DFT results

amorphous indium zinc oxide with an atomic In:Zn ratio of 5:1, O atom (bonded to 3 In and 1 Zn; 2.92 Å from the defect) at an O vacancy with one H 2.8 Å away (charge -1; as H on metal; the missing O was bonded to 2 In and 1 Zn; the metals nearest to the vacant site are In at 1.8 Å, Zn at 1.9 Å, In at 2.5 Å, Zn at 2.7 Å and In at 3.6 Å) / HSE06 on r²SCAN geometries (remark: such values missed their lab check; a learned potential made the glass; it may ionize in a larger cell; metals trap two of the electrons, and in HSE06 such forms are almost never as stable as charge +1) / ¹⁷O NMR quadrupolar coupling parameter C_Q: -2.70 MHz
Cu diffusion along the coincidence interface of Ru(0001) with O-terminated α-quartz SiO2(0001), matched at 13:4 surface cells, rotated by 13.9°, SiO2 strained by -0.9% and -0.9% / DFT (PBEsol) (remark: the same calculation in r2SCAN missed its lab check; an idealized interface) / activation energy for migration of the Cu–vacancy pair on Ru sites along [21̄1̄0]: 2.62 eV / activation energy for migration of the Cu–vacancy pair on Ru sites along [011̄0]: 2.62 eV / diffusion barrier of the Cu interstitial or interstitialcy along [21̄1̄0]: 0.75 eV / diffusion barrier of the Cu interstitial or interstitialcy along [011̄0]: 0.75 eV